1. In4Sn5 (C2/m), (010) surface, 7.2 Å film: HSE calculated bandgap energy 0.00 eV
2. Fe2BaH6, film, in (10-11) orientation,, about 9 Å thick (on the ordered crystal's own axes), with F for the outermost H: PBEsol+DMFT calculated bandgap energy 0.00 eV
3. Mg3TiNi4 (P4/mmm), (110) surface, 10.5 Å film: HSE calculated bandgap energy 0.00 eV
4. SnAt2 (P63mc), nanosheet, 3 layers: TASK calculated bandgap energy 2.27 eV
5. W6LuLa3O24 (P1): HSE calculated bandgap energy 5.20 eV
6. RhNb (P4/mmm), (101) facet, 11.4 Å film: WC calculated bandgap energy 0.00 eV; vs measured: bulk RhNb (L1_0, P4/mmm): band gap 0 eV (a metal, no gap)
7. Cu8Ge (I4/mmm), (100) facet, 15.3 Å film: HSE12s calculated bandgap energy 0.00 eV
8. Cd2Si2AsP3 (C2): HSE calculated bandgap energy 1.91 eV